First-principles data

a shorted capacitor of wurtzite AlN (0001) between SrO-ended SrVO3(001) electrodes, 8 cation planes thick, cubic perovskite SrVO3 strained to fit the film, single domain / r²SCAN+rVV10 (remark: this method missed its lab check; an electrode reconstructed; an interface reacted; sensitive to spin; a band edge is near the Fermi level in r2SCAN+rVV10, so carriers may spill into the film; includes any change in the interface's bonding) / change in the electron barrier on polarization switching (pointing away from the electrode minus toward it) 4.42 eV / change in the electron barrier on polarization switching (pointing away from the electrode minus toward it, scaled to a thick film) 5.51 eV / effective screening length 0.180 Å
a shorted capacitor of wurtzite Al0.67Sc0.33N (0001) between Mo(110) electrodes, 8 cation planes thick, ordered alloy with zigzag chains of the rarer cation, bcc Mo strained to fit the film, abrupt single-domain model, with 1 N added for each outermost cation at its top interface, at the top electrode / PBEsol with a finer k-mesh on r²SCAN+rVV10 geometries (remark: the same calculation in r2SCAN+rVV10 missed its lab check; an electrode reconstructed; includes any change in the interface's bonding) / change in the electron barrier on polarization switching (pointing away from the electrode minus toward it) 0.04 eV
MFM capacitor at V = 0 (film: Pca21 Hf₀.₅Zr₀.₅O₂ (001), both electrodes: W (110)), 8 cation planes thick, ordered alloy, bcc W strained to fit the film, abrupt single-domain model, polarization counted from cubic fluorite, with 1/2 O removed and 1/2 N added for each outermost cation at its top interface, at the top electrode / TASK on r²SCAN+rVV10 geometries (remark: the same calculation in r2SCAN+rVV10 missed its lab check; includes any change in the interface's bonding) / change in the electron barrier on polarization switching (pointing away from the electrode minus toward it) 0.47 eV
(0001)-oriented wurtzite Al₀.₆₇Sc₀.₃₃N between short-circuited titanium-terminated TiN(111) electrodes, 6 cation planes thick, ordered alloy with zigzag chains of the rarer cation, rock-salt TiN strained to fit the film, abrupt single-domain model / PBEsol with a finer k-mesh on r²SCAN+rVV10 geometries (remark: the same calculation in r2SCAN+rVV10 missed its lab check; the electrode is strained by up to 5.6%; the film is so thin that its interfaces distort its middle; a band edge may be pinned at the Fermi level; includes any change in the interface's bonding) / change in the electron barrier on polarization switching (pointing away from the electrode minus toward it) -1.28 eV
(0001)-oriented wurtzite Al₀.₇₅Sc₀.₂₅N between short-circuited tantalum-terminated TaN(111) electrodes, 8 cation planes thick, ordered alloy with zigzag chains of the rarer cation, rock-salt TaN strained to fit the film, abrupt single-domain model / RPBE on r²SCAN+rVV10 geometries (remark: the same calculation in r2SCAN+rVV10 missed its lab check; an electrode reconstructed; includes any change in the interface's bonding) / change in the electron barrier on polarization switching (pointing away from the electrode minus toward it) -0.22 eV
wurtzite-phase Al₀.₆₇Sc₀.₃₃N(0001) layer between two platinum (111) contacts held at the same potential, 8 cation planes thick, ordered alloy with zigzag chains of the rarer cation, at -2% biaxial strain, fcc Pt strained to fit the film, abrupt single-domain model / RPBE on r²SCAN+rVV10 geometries (remark: the same calculation in r2SCAN+rVV10 missed its lab check; includes any change in the interface's bonding) / change in the electron barrier on polarization switching (pointing away from the electrode minus toward it) -0.38 eV
MFM capacitor at 0 V (ferroelectric: tetragonal P4mm PbTiO₃ (001), both electrodes: Pt (001)), 25 cation planes thick, ending in PbO, fcc Pt strained to fit the film, abrupt single-domain model / LDA on r²SCAN+rVV10 geometries (remark: the same calculation in r2SCAN+rVV10 missed its lab check; includes any change in the interface's bonding) / change in the electron barrier on polarization switching (pointing away from the electrode minus toward it) 0.34 eV
MFM capacitor at 0 V (ferroelectric: tetragonal P4mm KNbO₃ (001), both electrodes: Al (001)), 16 cation planes thick, ending in NbO2 below and KO above, fcc Al strained to fit the film, abrupt single-domain model, at the bottom electrode / PBEsol with a finer k-mesh on r²SCAN+rVV10 geometries (remark: the same calculation in r2SCAN+rVV10 missed its lab check; an electrode reconstructed; sensitive to the k-mesh; carriers spilled into the film in r2SCAN+rVV10, so barriers and fields reflect a pinned band edge, not the interface; includes any change in the interface's bonding) / change in the electron barrier on polarization switching (pointing away from the electrode minus toward it) 0.05 eV
wurtzite AlN(0001) sandwiched between short-circuited Re(0001) electrodes, 8 cation planes thick, hcp Re strained to fit the film, abrupt single-domain model / TASK on r²SCAN+rVV10 geometries (remark: the same calculation in r2SCAN+rVV10 missed its lab check; includes any change in the interface's bonding) / change in the electron barrier on polarization switching (pointing away from the electrode minus toward it) -0.23 eV
tetragonal PbZr₀.₅Ti₀.₅O₃(001) film (space group P4mm) between two short-circuited RuO₂-terminated SrRuO₃(001) electrodes, 17 cation planes thick, ending in PbO, ordered alloy, cubic perovskite SrRuO3 strained to fit the film, abrupt single-domain model / r²SCAN+rVV10 (remark: this method missed its lab check; sensitive to spin; includes any change in the interface's bonding) / change in the electron barrier on polarization switching (pointing away from the electrode minus toward it) 1.17 eV / change in the electron barrier on polarization switching (pointing away from the electrode minus toward it, scaled to a thick film) 1.32 eV / effective screening length 0.069 Å
a shorted capacitor of wurtzite GaN (0001) between W(110) electrodes, 8 cation planes thick, bcc W strained to fit the film, single domain / PBEsol with a finer k-mesh on r²SCAN+rVV10 geometries (remark: the same calculation in r2SCAN+rVV10 missed its lab check; an interface reacted; a band edge is near the Fermi level in r2SCAN+rVV10, so carriers may spill into the film; includes any change in the interface's bonding) / change in the electron barrier on polarization switching (pointing away from the electrode minus toward it) -1.00 eV
Pca2_1 Hf₀.₅Zr₀.₅O₂(001) ferroelectric capacitor with Si-terminated CoSi₂(001) electrodes under short-circuit boundary conditions, 8 cation planes thick, ordered alloy, fluorite-type CoSi2 strained to fit the film, abrupt single-domain model, polarization counted from cubic fluorite / PBEsol with a finer k-mesh on r²SCAN+rVV10 geometries (remark: the same calculation in r2SCAN+rVV10 missed its lab check; the electrode is strained by up to 5.1%; includes any change in the interface's bonding) / change in the electron barrier on polarization switching (pointing away from the electrode minus toward it) 0.07 eV
a shorted capacitor of polar (Pca21) Hf0.5Zr0.5O2 (001) between Mo(110) electrodes, 8 cation planes thick, ordered alloy, bcc Mo strained to fit the film, abrupt single-domain model, polarization counted from cubic fluorite, with 1/2 O added for each outermost cation at its top interface, at the top electrode / TASK on r²SCAN+rVV10 geometries (remark: the same calculation in r2SCAN+rVV10 missed its lab check; includes any change in the interface's bonding) / change in the electron barrier on polarization switching (pointing away from the electrode minus toward it) -0.08 eV
short-circuited WN/wz-AlN/WN heterostructure (N-terminated electrodes, all layers (0001)-oriented), 8 cation planes thick, NiAs-type WN strained to fit the film, abrupt single-domain model / TASK on r²SCAN+rVV10 geometries (remark: the same calculation in r2SCAN+rVV10 missed its lab check; an electrode reconstructed; sensitive to spin; includes any change in the interface's bonding) / change in the electron barrier on polarization switching (pointing away from the electrode minus toward it) -0.17 eV
shorted capacitor of wurtzite Al0.67Sc0.33N (0001) on Ti-ended TiN(111) and under Ru(0001), 8 cation planes thick, ordered alloy with zigzag chains of the rarer cation, rock-salt TiN and hcp Ru strained to fit the film, abrupt single-domain model, at the top electrode / TASK on r²SCAN+rVV10 geometries (remark: the same calculation in r2SCAN+rVV10 missed its lab check; the bottom electrode is strained by up to 5.6%; includes any change in the interface's bonding) / change in the electron barrier on polarization switching (pointing away from the electrode minus toward it) 0.01 eV
MFM capacitor at V = 0 (film: Pca21 Hf₀.₅Zr₀.₅O₂ (111), both electrodes: Ru (0001)), 6 cation planes thick, ordered alloy, hcp Ru strained to fit the film, abrupt single-domain model, polarization counted from cubic fluorite, with Y in place of all the outermost cations and 1/2 O removed for each outermost cation at its top interface, at the top electrode / PBEsol with a finer k-mesh on r²SCAN+rVV10 geometries (remark: the same calculation in r2SCAN+rVV10 missed its lab check; includes any change in the interface's bonding) / change in the electron barrier on polarization switching (pointing away from the electrode minus toward it) 0.45 eV
short-circuited metal-ferroelectric-metal stack of orthorhombic Pca2_1 ZrO₂(001) with NiO₂-terminated LaNiO₃(001) on both sides, 8 cation planes thick, cubic perovskite LaNiO3 strained to fit the film, abrupt single-domain model, polarization counted from cubic fluorite / spin-polarized r²SCAN+rVV10 on geometries relaxed without spin (remark: the same calculation in r2SCAN+rVV10 missed its lab check; the electrode is strained by up to 5.7%; an electrode reconstructed; carriers spilled into the film in r2SCAN+rVV10, so barriers and fields reflect a pinned band edge, not the interface; includes any change in the interface's bonding) / change in the electron barrier on polarization switching (pointing away from the electrode minus toward it) 0.32 eV
short-circuited TiB₂(0001)/Hf₀.₅Zr₀.₅O₂(001)/TiB₂(0001) capacitor with a polar Pca2_1 film and B-terminated electrodes, 8 cation planes thick, ordered alloy, AlB2-type TiB2 strained to fit the film, abrupt single-domain model, polarization counted from cubic fluorite / PBEsol on r²SCAN+rVV10 geometries (remark: the same calculation in r2SCAN+rVV10 missed its lab check; includes any change in the interface's bonding) / change in the electron barrier on polarization switching (pointing away from the electrode minus toward it) -0.58 eV
MFM capacitor at 0 V (ferroelectric: tetragonal P4mm BaTiO₃ (001), both electrodes: Pt (001)), 17 cation planes thick, ending in BaO, at -3% biaxial strain, fcc Pt strained to fit the film, single domain / RPBE on r²SCAN+rVV10 geometries (remark: the same calculation in r2SCAN+rVV10 missed its lab check; an interface reacted; includes any change in the interface's bonding) / change in the electron barrier on polarization switching (pointing away from the electrode minus toward it) -0.26 eV
MFM capacitor at V = 0 (film: Pca21 HfO₂ (001), both electrodes: W (110)), 8 cation planes thick, bcc W strained to fit the film, abrupt single-domain model, polarization counted from cubic fluorite / PBEsol on r²SCAN+rVV10 geometries (remark: the same calculation in r2SCAN+rVV10 missed its lab check; includes any change in the interface's bonding) / change in the electron barrier on polarization switching (pointing away from the electrode minus toward it) -0.25 eV
ferroelectric orthorhombic (Pca2_1) ZrO₂(111) sandwiched between short-circuited Rh(111) electrodes, 6 cation planes thick, fcc Rh strained to fit the film, abrupt single-domain model, polarization counted from cubic fluorite / r²SCAN+rVV10 (remark: this method missed its lab check; includes any change in the interface's bonding) / change in the electron barrier on polarization switching (pointing away from the electrode minus toward it) -0.12 eV / change in the electron barrier on polarization switching (pointing away from the electrode minus toward it, scaled to a thick film) -0.11 eV / effective screening length -0.016 Å
wurtzite-phase AlN(0001) layer between two iridium (110) contacts held at the same potential, 8 cation planes thick, fcc Ir strained to fit the film, abrupt single-domain model / LDA on r²SCAN+rVV10 geometries (remark: the same calculation in r2SCAN+rVV10 missed its lab check; includes any change in the interface's bonding) / change in the electron barrier on polarization switching (pointing away from the electrode minus toward it) 0.49 eV
tetragonal PbZr₀.₅Ti₀.₅O₃(001) film (space group P4mm) between two short-circuited SrO-terminated SrIrO₃(001) electrodes, 17 cation planes thick, ending in (Zr,Ti)O2, ordered alloy, cubic perovskite SrIrO3 strained to fit the film, abrupt single-domain model / TASK on r²SCAN+rVV10 geometries (remark: the same calculation in r2SCAN+rVV10 missed its lab check; sensitive to spin; a band edge is near the Fermi level in r2SCAN+rVV10, so carriers may spill into the film; includes any change in the interface's bonding) / change in the electron barrier on polarization switching (pointing away from the electrode minus toward it) 2.42 eV
(0001)-oriented wurtzite Ga₀.₆₇Sc₀.₃₃N between short-circuited nitrogen-terminated TaN(111) electrodes, 8 cation planes thick, ordered alloy with zigzag chains of the rarer cation, rock-salt TaN strained to fit the film, abrupt single-domain model / PBEsol with a finer k-mesh on r²SCAN+rVV10 geometries (remark: the same calculation in r2SCAN+rVV10 missed its lab check; the electrode is strained by up to 6.5%; an electrode reconstructed; includes any change in the interface's bonding) / change in the electron barrier on polarization switching (pointing away from the electrode minus toward it) 0.34 eV